formula & case & theory & Rh-C distance in the transition state (breaking bond) [Å] & magnitude of the transition state's imaginary frequency (rigid slab) [cm-1] & net Bader charge on the adsorbate in the transition state [e] & zero-point correction to the forward barrier [eV] \\
\hline
reaction RhCp(CO)2* → RhCp(CO)* + CO* on Rh(111) precovered with 5.1 H per nm² & 1.57 nm² of surface per periodic cell & rev-vdW-DF2 & 2.54 & 106 & -0.01 & -0.01 \\